| Compound | Symmetry | Case | Method | Surface energy [J/m2] |
|---|---|---|---|---|
| MgAg2Cu | I4/mmm, No. 139 | (100) slab, 4.0 Å thick film | PET-MAD-S 1.6 (machine-learned potential) | 1.1 |
| ZnO | R3m, No. 160 | (11-20) slab, 9.7 Å thick film | PET-MAD-S 1.6 (machine-learned potential) | 1.2 |
| Ti4MnRh3 | P4/mmm | (110) surface, 10.5 Å film | r2SCAN | 2.2 |
| ordered Mg0.2Zn0.8Se | I-4, No. 82 | (100) slab, 18.0 Å thick film | PBEsol | 0.8 |